Calculated properties

Formula & Space group & Case & Method & Remark & Result \\
\hline
Re & P63/mmc & interstitial C, under 1 bar each of CH4 and H2, if no compound forms & r2SCAN+rVV10 on rescaled r2SCAN geometries & the same calculation in r2SCAN missed its lab check on heats of solution; beyond the dilute limit, so only a formal value & log10 of the solubility in C atoms per host atom (800 °C) 0.6 \\
Hf & P63/mmc & interstitial C, under 1 bar each of CH4 and H2, if no compound forms & RPBE on rescaled r2SCAN geometries & the same calculation in r2SCAN missed its lab check on heats of solution; beyond the dilute limit, so only a formal value & log10 of the solubility in C atoms per host atom (100 °C) 16.2; log10 of the solubility in C atoms per host atom (400 °C) 11.3; log10 of the solubility in C atoms per host atom (800 °C) 9.3 \\
MoN & Pnma, orthorhombic & C interstitial, C takes a site of N and pushes that atom out, under 1 bar each of CH4 and H2, if no compound forms & RPBE on rescaled r2SCAN geometries & not checked against measurements; the defect's cell may have distorted, which slightly raises its energy & log10 of the solubility in C atoms per host atom (100 °C) -50.5; log10 of the solubility in C atoms per host atom (400 °C) -25.6; log10 of the solubility in C atoms per host atom (800 °C) -13.8 \\